- hexagonal Pd₂Ge: SOGGA enthalpy of formation -0.6 eV per atom
- Zr2Ti2VN5 [I4mm]: DFT-PBEsol enthalpy of formation -1.7 eV per atom
- PbZrO₃ [R3̄]: DFT-PBEsol (remark: doubtful: it relaxed to a cell whose proportions differ from the given one's by over 8%) enthalpy of formation -2.5 eV per atom
- Ca2Au2PSb [P3m1]: vdW-DF3-opt2 (remark: doubtful: it includes the strain energy of another functional's geometry) enthalpy of formation -0.8 eV per atom